Computed values

formula  space group  system  method  result  measured
NiPoF<sub>6</sub>  I4/m, #87  -  r²SCAN+U  calculated band gap 4.56 eV  -
cesium fluoborate (CsBF<sub>4</sub>)  P4<sub>2</sub>/nmc, #137  -  r2SCAN  net magnetic moment 0.00 μB/atom  -
Li<sub>2</sub>MnO<sub>2</sub>  Fdd2, #43  -  r2SCAN  formation energy -1.92 eV/atom  -
Lu<sub>2</sub>Mn<sub>2</sub>Se<sub>5</sub>  C2/m, #12  -  r²SCAN+rVV10  largest atomic moment 4.19 μB; magnetisation 0.00 T; lead of parallel spins over the best other order -143 meV per magnetic atom  -
LiCr(CO<sub>3</sub>)<sub>2</sub>  R-3, #148  -  r2SCAN  volume 9.0 Å³/atom  -
Cr<sub>8</sub>NiZn  P4mm, #99  -  PBE  formation energy 0.04 eV/atom  -
cubic DyRh4Pb  F-43m  -  r2SCAN  volume 17.3 Å³/atom  -
Se11Br2  C2  -  r²SCAN+rVV10  lattice energy 242.2 kJ/mol  -
RbSnF<sub>3</sub>  P2<sub>1</sub>/m, #11  -  evGW0  calculated band gap 6.30 eV  -
AlHTe  Pmn2<sub>1</sub>, #31  -  HSE06  volume 24.9 Å³/atom  -
ZnPt3O6  Cmmm  -  r²SCAN+rVV10  net magnetic moment 0.00 μB/atom  -
NaCa<sub>2</sub>N<sub>6</sub>  I4/mmm, #139  -  r2SCAN  formation energy -0.43 eV/atom  -
NpRh<sub>2</sub>Al<sub>2</sub>  I4/mmm, #139  -  PBE  density 9.09 g/cm³; cohesive energy 5.22 eV/atom; states at Fermi level 0.85 per eV per atom  -
scheelite-type gadolinium chromate(V)  -  element: Li  the filling of voids (a learned potential's choice of filling)  Li atoms taken up per formula unit 2  -
Cs<sub>4</sub>SnTe<sub>2</sub>Se  Cm, #8  -  HSE06  calculated least direct gap 2.64 eV  -
MgNi<sub>2</sub>(BO<sub>3</sub>)<sub>2</sub>  P2/m, #10  -  r²SCAN+U  density 4.26 g/cm³; energy above competing phases -1 meV/atom  -
hexagonal Laves phase MgCo<sub>2</sub>  -  -  PBE  density 5.93 g/cm³; energy above competing phases -15 meV/atom; cohesive energy 3.87 eV/atom; states at Fermi level 1.14 per eV per atom  -
LaCoO3  Pm-3m  -  r²SCAN+U  density 7.15 g/cm³; energy above competing phases 36 meV/atom; states at Fermi level 0.10 per eV per atom  LaCoO3 (R-3c): density 7280 kg/m³ (298 K, from lattice constants)
VCrP  P4/nmm, #129  ISPIN = 1  PBE  bulk modulus 217 GPa  -
La<sub>5</sub>CAs<sub>3</sub>  P6<sub>3</sub>/mcm, #193  -  r2SCAN  calculated band gap 0.00 eV  -
Ti<sub>3</sub>RuPd<sub>4</sub>  P4/mmm, #123  -  r2SCAN  shear modulus 62 GPa; Young's modulus 169 GPa  -
CsY<sub>5</sub>CoI<sub>8</sub>  P2/m, #10  -  r2SCAN  density 4.91 g/cm³; energy above competing phases 9 meV/atom; cohesive energy 3.74 eV/atom  -
K<sub>2</sub>MnBi<sub>2</sub>  Ibam, #72  -  r2SCAN  formation energy -0.31 eV/atom  -
TaMnCo<sub>2</sub>  P4/mmm, #123  -  r2SCAN  net magnetic moment 1.49 μB/atom  -
(AsCl<sub>3</sub>)(AsOCl<sub>3</sub>)  P-1, #2  -  PBE+D3  formation energy -0.77 eV/atom  -
FeCo<sub>2</sub>B  Pnma, #62  -  PBE  volume 9.6 Å³/atom  -
wurtzstannite CZGeS  -  -  r2SCAN  formation energy -0.56 eV/atom  -
CsFeF<sub>4</sub>  I4<sub>1</sub>/a, #88  -  r2SCAN  formation energy -2.74 eV/atom  -
sodium iron arsenide (NaFeAs)  P4/nmm, #129  -  r2SCAN  calculated least direct gap 0.63 eV  -
Cs<sub>2</sub>Fe<sub>2</sub>O<sub>3</sub>Se  P-6m2, #187  -  r2SCAN  largest atomic moment 3.39 μB; magnetisation 0.00 T; lead of parallel spins over the best other order -541.7 meV per magnetic atom  -
Hf<sub>2</sub>GeO<sub>6</sub>  C2, #5  -  PBE  formation energy -2.78 eV/atom  -
NaCaAl<sub>4</sub>  R-3m, #166  -  r2SCAN  formation energy -0.17 eV/atom  -